Calculated properties

Formula	System	Theory	Remark	ΔE relative to the polar Pca2_1 film [meV per formula unit]
t-ZrO₂ (P42/nmc)	in-plane cell vectors of the polar phase's (101) plane scaled by +3% biaxial strain, own orientation of lowest energy	DFT-r2SCAN	the same calculation in r2SCAN+rVV10 missed its lab check; the tetragonal cell is distorted, and is tetragonal only on average	0.2
Al-substituted m-phase HfO₂ (P21/c) with an Al cation fraction of 12.5% and a compensating O-vacancy fraction of 3.12%	in-plane cell vectors of the polar phase's (111) plane scaled by -2% biaxial strain, own orientation of lowest energy, one special quasi-random Hf₂₈Al₄O₆₂ cell	DFT-r2SCAN	not checked against measurements; a more distorted form of the stress-free polar phase is lower	-67.9
Lu-substituted m-phase ZrO₂ (P21/c) with a Lu cation fraction of 6.25% and a compensating O-vacancy fraction of 1.56%	in-plane cell vectors of the polar phase's (001) plane scaled by +2% biaxial strain, own orientation of lowest energy, one special quasi-random Zr₃₀Lu₂O₆₃ cell	DFT-PBEsol	not checked against measurements	-77.1
Gd-doped tetragonal (P42/nmc) ZrO₂ with Gd on 12.5% of cation sites and compensating vacancies on 3.12% of O sites	in-plane cell vectors of the polar phase's (001) plane scaled by +2% biaxial strain, own orientation of lowest energy, one special quasi-random Zr₂₈Gd₄O₆₂ cell	DFT-PBEsol	the same calculation in r2SCAN+rVV10 missed its lab check; a more distorted form of the stress-free polar phase is lower; the tetragonal cell is distorted, and is tetragonal only on average	-29.4
vacancy-compensated Be-doped Pca2₁ Hf₀.₅Zr₀.₅O₂, Be on 3.12% of cation sites and vacancies on 1.56% of O sites	in-plane cell vectors of the polar phase's (001) plane scaled by 0% biaxial strain, own orientation of lowest energy, one special quasi-random Zr₁₆Hf₁₅BeO₆₃ cell	DFT (LDA)	not checked against measurements	0.0
monoclinic Hf₀.₅Zr₀.₅O₂, space group P21/c, with Ce substituted on 12.5% of the cation sublattice	in-plane cell vectors of the polar phase's (111) plane scaled by +2% biaxial strain, own orientation of lowest energy, one special quasi-random Hf₁₄Zr₁₄Ce₄O₆₄ cell	DFT-PBEsol	not checked against measurements	-1.3